Computed values

* non-crystalline Ga-Zn oxide of metal composition Ga:Zn = 5:1, Ga atom (bonded to 5 O at 1.86 to 2.15 Å), non-defective cell, melt-quench realization 3: r2SCAN (remark: such values missed their lab check; a learned potential made the glass) quadrupole coupling C_Q of ⁷¹Ga -14.0 MHz, field-gradient asymmetry η 0.68
* Si0.5Ge0.5(100)-(2×1):H with one H per dimer atom, Al atom (in AlCl2; bonded to 2 Cl, and to Si of the surface) of the adsorbed product of the step Si-H* + AlCl3 → Si-AlCl2* + HCl, surface concentration Γ = 0.82 nm⁻²: PBEsol ΔSCF on r2SCAN+rVV10 geometries (remark: not checked against measurements; one random arrangement of the alloy; the product may have lower forms) core-level Al 2p3/2 binding-energy shift (relative to Al bonded to 3 Cl in gaseous AlCl3) -3.31 eV
* gaseous Ir(cod), name: (1,5-cyclooctadiene)iridium: G0W0@ωB97X-D3(BJ)//ωB97X-D3(BJ) (remark: not checked against measurements) binding energy of occupied level 19 (counted from the highest, with levels of like energy grouped) 16.3 eV, binding energy of occupied level 20 (counted from the highest, with levels of like energy grouped) 17.0 eV, binding energy of occupied level 21 (counted from the highest, with levels of like energy grouped) 18.0 eV, binding energy of occupied level 22 (counted from the highest, with levels of like energy grouped) 19.3 eV, binding energy of occupied level 23 (counted from the highest, with levels of like energy grouped) 21.2 eV, binding energy of occupied level 24 (counted from the highest, with levels of like energy grouped) 21.9 eV
* solution-phase equilibrium C2H4O3 + [Zr(OH)2(H2O)6]²⁺ ⇌ [Zr(C2H3O3)(OH)(H2O)5]²⁺ + 2 H2O (solvent: water), ligand, in any protonation state: glycolate: PBE0-D3(BJ)/SMD//B3LYP-D4 with no outer waters (remark: not checked against measurements, and ωB97M-V/SMD's mean absolute error on binding constants is 9.3 log units) log10 of the equilibrium constant at 25 °C 5.1
* NbN (P-6m2, #187), Ir in solid solution, chemical potentials bounded by the elemental phases or spontaneous vacancy formation, competing compounds not considered: r2SCAN (remark: not checked against measurements) equilibrium activation energy of diffusion as an interstitial, from its most stable site (Nb-rich) 8.50 eV, equilibrium activation energy of diffusion as an interstitial, from its most stable site (N-rich) 11.16 eV
* amorphous InGaZnO4 with a surface OH density of 6.9 nm⁻², band of the O-H stretch of weakly hydrogen-bonded OH bonded to Ga (one mode per cell) at the reacting site before the step O-H* + O-AlMe2* → (O)2AlMe* + CH4 (earlier: AlMe3 monomer binds at O-H and loses Me as CH4), in-plane cell area of 1.2 nm²: rev-vdW-DF2 (remark: not checked against measurements; one small patch, and a learned potential made the glass) infrared intensity (per cell, field normal to the surface) 15 km/mol
* C on Si's site near the interface of SiO2 on Si3N4, 1.8 Å into the amorphous SiO2 from interface 2, at a site bonded to 1 N + 3 O: HISS (remark: one site in one model; includes a wider rearrangement of the stack; its depth differs with its charge; the same calculation in HSE06 missed its lab check) transition level above valence band of amorphous Si3N4 (0/-2) 4.85 eV
* bare Ru(0001), band of the C-H stretch of CH bonded to two C and Co (5 modes per cell) at the reacting site after the step CoCp(CO)2 → Co(C5H5)(CO)* + CO*, 1.0 nm² cell: r2SCAN+rVV10 (remark: not checked against measurements; the product may have lower forms) infrared intensity (per cell, field normal to the surface) 0.5 km/mol